Calculations on zinc-blende ZnSe in F-43m (-3% biaxial strain in the (001) plane) with MACE-MPA-0 (machine-learned potential) yield an energy difference ΔE with respect to the unstrained lattice of 9.771 meV/atom and a mean in-plane normal stress in the tension-positive convention of -2.241 GPa.
Calculations on ordered Ta0.2Nb0.8C in R-3m (+3% biaxial strain parallel to (0001)) with PET-OMAD-S (machine-learned potential) yield an energy difference ΔE with respect to the unstrained lattice of 24.22 meV/atom and a mean in-plane normal stress in the tension-positive convention of 11.79 GPa.
With GFN1-xTB (tight binding), we obtain for SnSi5C6 in P3m1 (-3% uniaxial strain along [0001]) an energy difference ΔE with respect to the unstrained lattice of 13.42 meV/atom and a σ_uniaxial (tensile > 0) of -12.47 GPa.
Calculations on Al2LuLaO6 in R32 (-2.4% biaxial strain parallel to (0001)) with PET-MAD-S 1.6 (machine-learned potential) yield an energy difference ΔE with respect to the unstrained lattice of 18.49 meV/atom and a mean in-plane normal stress in the tension-positive convention of -12.29 GPa.